{"formula": "a Si dangling bond (backed by three N) with P in place of the Si near the interface of Si3N4 on the polar faces of GaN", "case": "5.1 Å into the amorphous Si3N4 from interface 2, the N face, (000-1), of GaN against Si3N4", "xc": "HISS", "remark": "one site in one model; one charge is only metastable; the same calculation in HSE06 missed its lab check", "thermodynamic charge transition level ε(-1/-2) referenced to the GaN valence band maximum [eV]": 4.14}
{"formula": "O vacancy with 2 H atoms added near the interface between SiO2 and the polar faces of GaN", "case": "interface 2 between GaN (N face, (000-1)) and amorphous SiO2, 1.4 Å into the SiO2", "xc": "DFT-HSE06", "remark": "one site in one model; a metastable level; the passivant doesn't stay bonded at the defect; the defect moves or rebonds away from this site; includes a wider rearrangement of the stack; this method missed its lab check", "thermodynamic charge transition level ε(+3/+2) referenced to the GaN valence band maximum [eV]": 1.09}
{"formula": "V_N–F complex near the Al2SiO5/GaN(0001) interface", "case": "d = 0.8 Å into GaN, interface 2: N-polar GaN(000-1)/Al2SiO5", "xc": "TASK", "remark": "one site in one model; a metastable level in HSE06; includes a wider rearrangement of the stack; its depth differs with its charge; the same calculation in HSE06 missed its lab check", "thermodynamic charge transition level ε(+1/0) referenced to the GaN valence band maximum [eV]": 0.62}
{"formula": "a Ga vacancy with added 2 H near the interface of Al2O3 on GaN(0001)", "case": "0.8 Å into the GaN from interface 1, the Ga face, (0001), of GaN against Al2O3", "xc": "TASK", "remark": "one site in one model; a metastable level in HSE06; includes a wider rearrangement of the stack; the same calculation in HSE06 missed its lab check", "thermodynamic charge transition level ε(+3/+2) referenced to the GaN valence band maximum [eV]": 0.77}